Computed values

When the reaction Ru(PhEt)(chd)(g) → Ru(s) + PhEt(g) + C6H6(g) + H2(g) (PhEt: ethylbenzene, chd: 1,3-cyclohexadiene) is calculated with optB88-vdW//rev-vdW-DF2 (remark: this method missed its lab check, putting depositions too far uphill), the electronic reaction energy is -1.11 eV, the reaction free energy with each gas at 1 bar (200 °C) is -2.79 eV, the reaction free energy with each gas at 1 bar (300 °C) is -3.09 eV and the reaction free energy with each gas at 1 bar (400 °C) is -3.39 eV.
We ran RPBE//rev-vdW-DF2 on the reaction Mo(PF3)6(g) + 12 (CH3)3CNH2(g) → Mo(s) + 12 CH3C(CH2)CH3(g) + 6 N2(g) + 6 PH3(g) + 18 HF(g) (remark: this method missed its lab check, putting depositions too far uphill) and found that its electronic reaction energy is 21.79 eV, its reaction free energy with each gas at 1 bar (200 °C) is -3.32 eV, its reaction free energy with each gas at 1 bar (300 °C) is -7.78 eV and its reaction free energy with each gas at 1 bar (400 °C) is -12.26 eV.